Simulation summary

PBEsol (partly with r2SCAN force constants) + T-matrix and Boltzmann transport predicts that Mn$_{\mathrm{Ge}}$ in germanium-I (charge-neutral, N↑ − N↓ = 3) (remark: the same calculation in r2SCAN missed its lab check; leaves out scattering by the defect's spin or reorientation; from a small supercell, whose images affect the defect strongly; the host's gap nearly or wholly closes in this functional) has a lattice thermal conductivity at 300 K (1e17 defects/cm³) of 49.7 W/(m K), a lattice thermal conductivity at 300 K (1e18 defects/cm³) of 48.2 W/(m K), a lattice thermal conductivity at 300 K (1e19 defects/cm³) of 40.4 W/(m K), a lattice thermal conductivity at 300 K (1e20 defects/cm³) of 23.5 W/(m K) and a lattice thermal conductivity at 300 K (1e21 defects/cm³) of 9.23 W/(m K).

r2SCAN + T-matrix and Boltzmann transport predicts that W$_{\mathrm{i}}$ in c-boron monoarsenide (charge state q = 0) (remark: this method missed its lab check; rough, as it's largely extrapolated to long waves; rough, as a distortion around the defect is nearly unstable) has a lattice thermal conductivity at 300 K (1e21 defects/cm³) of 22.1 W/(m K).

HSE06 (partly with r2SCAN force constants) + T-matrix and Boltzmann transport gives Gd$_{\mathrm{Ga}}$ in beta-gallium sesquioxide (octahedral Ga position, charge q = 0, defect density 1e20 cm⁻³, cell setting with b < c < a) (remark: the same calculation in r2SCAN missed its lab check) a lattice thermal conductivity at 300 K (along a) of 9.34 W/(m K), a lattice thermal conductivity at 300 K (along b) of 15.3 W/(m K) and a lattice thermal conductivity at 300 K (perpendicular to a and b) of 12.1 W/(m K).

r2SCAN + T-matrix and Boltzmann transport predicts that La$_{\mathrm{In}}$ in bixbyite diindium trioxide (In(C2) site, q = +2, without phonon-carrier scattering, n$_{def}$ = 1e20 cm⁻³) (remark: this method missed its lab check on dopants that give free carriers; rough, as an atom is too loosely held to be harmonic) has a lattice thermal conductivity at 300 K (with only the defect's mass change) of 13.3 W/(m K).

HSE06 (partly with r2SCAN force constants) + T-matrix and Boltzmann transport gives B$_{\mathrm{In}}$ in IGZO [R3m, no. 160] (charge state +3, 1 unpaired e⁻, B relaxed off-site, ordered model, free-carrier scattering excluded, averaged over directions) (remark: the same calculation in r2SCAN missed its lab check on dopants that give free carriers; the defect's scattering is probably a little low; leaves out scattering by the defect's spin or reorientation; the real, disordered material conducts heat much less well) a lattice thermal conductivity at 300 K (1e17 defects/cm³) of 24.6 W/(m K), a lattice thermal conductivity at 300 K (1e18 defects/cm³) of 24.4 W/(m K), a lattice thermal conductivity at 300 K (1e19 defects/cm³) of 22.8 W/(m K), a lattice thermal conductivity at 300 K (1e20 defects/cm³) of 15.7 W/(m K) and a lattice thermal conductivity at 300 K (1e21 defects/cm³) of 6.92 W/(m K).

PBEsol (partly with r2SCAN force constants) + T-matrix and Boltzmann transport predicts that La on Si's site in 4H-SiC [P63mc] (4H polytype, quasi-cubic (k) Si site, neutral, 1 unpaired electron, 1e20 defects/cm³, averaged over directions) (remark: the same calculation in r2SCAN missed its lab check; leaves out scattering by the defect's spin or reorientation; from a small supercell, whose images affect the defect strongly; the force constants are rough; sensitive to a small gap between the defect's levels) has a lattice thermal conductivity at 300 K (free paths limited by boundaries to 20 nm) of 24.2 W/(m K), a lattice thermal conductivity at 300 K (free paths limited by boundaries to 100 nm) of 50.3 W/(m K) and a lattice thermal conductivity at 300 K (free paths limited by boundaries to 1000 nm) of 75.9 W/(m K).

PBEsol (partly with r2SCAN force constants) + T-matrix and Boltzmann transport gives Cr$_{\mathrm{Zn}}$ in B4 zinc monoxide (orientation-averaged, defect charge +1, spin moment 3 μ$_{B}$, concentration 1·10²⁰ cm⁻³, neglecting scattering by free electrons and holes) (remark: the same calculation in r2SCAN missed its lab check on dopants that give free carriers; the defect's scattering is probably a little low; leaves out scattering by the defect's spin or reorientation; the force constants are rough; sensitive to a small gap between the defect's levels) a lattice thermal conductivity at 300 K (free paths limited by boundaries to 20 nm) of 8.40 W/(m K), a lattice thermal conductivity at 300 K (free paths limited by boundaries to 100 nm) of 14.4 W/(m K) and a lattice thermal conductivity at 300 K (free paths limited by boundaries to 1000 nm) of 21.3 W/(m K).

HSE06 (partly with r2SCAN force constants) + T-matrix and Boltzmann transport predicts that interstitial Al in zinc-blende InP [F-43m] (charge +2, 1 unpaired electron, no free-carrier scattering) (remark: the same calculation in r2SCAN missed its lab check on dopants that give free carriers; the defect's scattering is probably a little low; leaves out scattering by the defect's spin or reorientation) has a lattice thermal conductivity at 300 K (1e17 defects/cm³) of 71.5 W/(m K), a lattice thermal conductivity at 300 K (1e18 defects/cm³) of 69.5 W/(m K), a lattice thermal conductivity at 300 K (1e19 defects/cm³) of 56.5 W/(m K), a lattice thermal conductivity at 300 K (1e20 defects/cm³) of 29.5 W/(m K) and a lattice thermal conductivity at 300 K (1e21 defects/cm³) of 14.6 W/(m K).

HSE06 (partly with r2SCAN force constants) + T-matrix and Boltzmann transport gives Ta$_{\mathrm{Al}}$ in wurtzite aluminium nitride (orientation-averaged, 1E20 defects/cm3, defect charge +1 e, 1 unpaired e⁻, free-carrier scattering not included) (remark: the same calculation in r2SCAN missed its lab check on dopants that give free carriers; the defect's scattering is probably a little low; leaves out scattering by the defect's spin or reorientation; from a small supercell, whose images affect the defect strongly; the force constants are rough) a lattice thermal conductivity at 300 K (free paths limited by boundaries to 20 nm) of 28.0 W/(m K), a lattice thermal conductivity at 300 K (free paths limited by boundaries to 100 nm) of 54.6 W/(m K) and a lattice thermal conductivity at 300 K (free paths limited by boundaries to 1000 nm) of 76.2 W/(m K).

r2SCAN + T-matrix and Boltzmann transport predicts that B on P's site in zinc-blende AlP [F-43m] (neutral, 2 unpaired electrons) (remark: this method missed its lab check; leaves out scattering by the defect's spin or reorientation; rough, as its electronic state depends on the k-points) has a lattice thermal conductivity at 300 K (1e17 defects/cm³) of 106 W/(m K), a lattice thermal conductivity at 300 K (1e18 defects/cm³) of 103 W/(m K), a lattice thermal conductivity at 300 K (1e19 defects/cm³) of 88.4 W/(m K), a lattice thermal conductivity at 300 K (1e20 defects/cm³) of 46.5 W/(m K) and a lattice thermal conductivity at 300 K (1e21 defects/cm³) of 14.8 W/(m K).

PBEsol (partly with r2SCAN force constants) + T-matrix and Boltzmann transport gives I$_{\mathrm{Si}}$ in diamond cubic elemental silicon [Fd-3m, no. 227] (net charge: +2, unpaired electrons: 1, free-carrier scattering omitted) (remark: the same calculation in r2SCAN missed its lab check on dopants that give free carriers; leaves out scattering by the defect's spin or reorientation; from a small supercell, whose images affect the defect strongly) a lattice thermal conductivity at 300 K (1e17 defects/cm³) of 130 W/(m K), a lattice thermal conductivity at 300 K (1e18 defects/cm³) of 122 W/(m K), a lattice thermal conductivity at 300 K (1e19 defects/cm³) of 94.3 W/(m K) and a lattice thermal conductivity at 300 K (1e20 defects/cm³) of 46.7 W/(m K).

PBEsol (partly with r2SCAN force constants) + T-matrix and Boltzmann transport predicts that As$_{\mathrm{Si}}$ in β-trisilicon tetranitride (1E20 defects/cm3 of charge -3, As shifted off its lattice site (interstitial-like, adjacent vacancy), no phonon scattering by carriers, direction-averaged) (remark: the same calculation in r2SCAN missed its lab check on dopants that give free carriers; the defect's scattering is probably a little low; this method makes the pure crystal's conductivity far too high) has a lattice thermal conductivity at 300 K (with only the defect's force-constant change) of 58.0 W/(m K).

PBEsol (partly with r2SCAN force constants) + T-matrix and Boltzmann transport gives Zr$_{\mathrm{In}}$ in hexagonal indium mononitride (q = +1, defect density 1×10²⁰ cm⁻³, without phonon-carrier scattering) (remark: the same calculation in r2SCAN missed its lab check on dopants that give free carriers; the defect's scattering is probably a little low; the host's gap nearly or wholly closes in this functional) a lattice thermal conductivity at 300 K (perpendicular to c) of 78.1 W/(m K) and a lattice thermal conductivity at 300 K (along c) of 83.3 W/(m K).

r2SCAN + T-matrix and Boltzmann transport gives interstitial Cr in zinc-blende GaAs [F-43m] (charge +1, 5 unpaired electrons, no free-carrier scattering, 1e20 defects/cm³) (remark: this method missed its lab check on dopants that give free carriers; the defect's scattering is probably a little low; leaves out scattering by the defect's spin or reorientation) a lattice thermal conductivity at 300 K (with only the defect's force-constant change, as if it had no mass) of 29.9 W/(m K).

r2SCAN + T-matrix and Boltzmann transport gives La on Ga's site in wurtzite GaN [P63mc] (charge +1, 1 unpaired electron, no free-carrier scattering, 1e20 defects/cm³, averaged over directions) (remark: this method missed its lab check on dopants that give free carriers; the defect's scattering is probably a little low; leaves out scattering by the defect's spin or reorientation; rough, as its electronic state depends on the k-points; sensitive to a small gap between the defect's levels) a lattice thermal conductivity at 300 K (free paths limited by boundaries to 20 nm) of 15.3 W/(m K), a lattice thermal conductivity at 300 K (free paths limited by boundaries to 100 nm) of 30.3 W/(m K) and a lattice thermal conductivity at 300 K (free paths limited by boundaries to 1000 nm) of 45.7 W/(m K).

PBEsol (partly with r2SCAN force constants) + T-matrix and Boltzmann transport gives H$_{\mathrm{i}}$ in argutite (germanium(IV) oxide) (+1 charge state, 1 × 10²⁰ defects per cm³, excluding scattering by free carriers, isotropic average) (remark: the same calculation in r2SCAN missed its lab check on dopants that give free carriers; the defect's scattering is probably a little low) a lattice thermal conductivity at 300 K (free paths limited by boundaries to 20 nm) of 13.0 W/(m K), a lattice thermal conductivity at 300 K (free paths limited by boundaries to 100 nm) of 23.0 W/(m K) and a lattice thermal conductivity at 300 K (free paths limited by boundaries to 1000 nm) of 34.2 W/(m K).

HSE06 (partly with r2SCAN force constants) + T-matrix and Boltzmann transport gives Fe$_{\mathrm{Sn}}$ in rutile tin(IV) oxide (q = -1, 5 unpaired e⁻, directional avg., excl. free-carrier scattering) (remark: the same calculation in r2SCAN missed its lab check on dopants that give free carriers; the defect's scattering is probably a little low; leaves out scattering by the defect's spin or reorientation) a lattice thermal conductivity at 300 K (1e17 defects/cm³) of 47.7 W/(m K), a lattice thermal conductivity at 300 K (1e18 defects/cm³) of 47.7 W/(m K), a lattice thermal conductivity at 300 K (1e19 defects/cm³) of 47.3 W/(m K), a lattice thermal conductivity at 300 K (1e20 defects/cm³) of 43.9 W/(m K) and a lattice thermal conductivity at 300 K (1e21 defects/cm³) of 29.1 W/(m K).

HSE06 (partly with r2SCAN force constants) + T-matrix and Boltzmann transport gives Co$_{\mathrm{Si}}$ in zinc-blende Ge$_{0.5}$Si$_{0.5}$ (ordered cell, neutral defect with 1 unpaired spin, defect density 1e20 cm⁻³) (remark: the same calculation in r2SCAN missed its lab check; leaves out scattering by the defect's spin or reorientation; rough, as its electronic state depends on the k-points; the real, disordered material conducts heat much less well) a lattice thermal conductivity at 300 K (with only the defect's mass change) of 108 W/(m K) and a lattice thermal conductivity at 300 K (with only the defect's force-constant change) of 33.1 W/(m K).